[DFT-PBEsol] HfMoGe (space group Pnma): calculated density = 11.47 g/cm³, energy relative to the most stable decomposition products = -39 meV atom⁻¹, density of states at the Fermi energy = 0.42 per eV per atom
[r²SCAN+rVV10] Ta2Te3 (space group P63/mmc), no spin: calculated density = 9.98 g/cm³, crystal binding energy relative to isolated atoms = 5.05 eV atom⁻¹, density of states at the Fermi energy = 0.348 per eV per atom
[r²SCAN+rVV10] Co3GaSnS2 (space group R-3m): rigidity modulus = 78 GPa, Young's modulus of elasticity = 195 GPa
[DFT-r2SCAN] Y2Co2Ga (space group Immm), neutral point defect V_Y, Y-rich: defect formation energy = 2.10 eV
[RPBE] CrB-type ZrPt, (111)-oriented surface: O adsorption energy (RPBE) = -1.68 eV
[r²SCAN0] Bi11AsF36 (space group C2): atomic volume = 12.9 Å³/atom
[r²SCAN+rVV10] Bi4As3Se (space group Pm): formation energy from the elements = -0.07 eV atom⁻¹
[DFT-r2SCAN] MoRu3 (space group P-6m2), interstitial Se (remark: with the framework broken): binding energy E_b of one inserted Se atom = -3.92 eV
[DFT-r2SCAN] Mn2Pt6B (space group Fm-3m): calculated density = 16.35 g/cm³, energy relative to the most stable decomposition products = -38 meV atom⁻¹, crystal binding energy relative to isolated atoms = 5.73 eV atom⁻¹, density of states at the Fermi energy = 0.41 per eV per atom
[DFT-r2SCAN] Mg2HgCdS4 (space group I-42m), neutral point defect V_S, S-rich: defect formation energy = 2.65 eV
[DFT-r2SCAN] YScS2 (space group R-3m): incompressibility = 102 GPa
[r²SCAN+rVV10] ErZnAsO (space group P4/nmm), (001)-oriented surface: surface energy σ = 1.03 J m-2
[DFT-r2SCAN] ordered Mg0.125Zn0.875Se (space group F-43m), (210)-oriented surface: surface energy σ = 0.70 J m-2
[DFT-r2SCAN] Cu2ZnSiSeS3 (space group Cm) (remark: no self-trapped carrier was found): E_ST (hole) = 0.00 eV
[a hydrogen-like model (on r²SCAN+rVV10's band mass)] ordered GeTe0.875Se0.125 (space group R3m), point defect Se_Ge (remark: a hydrogen-like estimate): E_A − E_VBM of the defect (DD-RSH-CAM) = 0.00 eV, DD-RSH-CAM depth of the defect's deepest level from the nearer band edge = 0.00 eV
[r²SCAN+rVV10] C6N4 (space group P21/c): rigidity modulus = 5 GPa, Young's modulus of elasticity = 14 GPa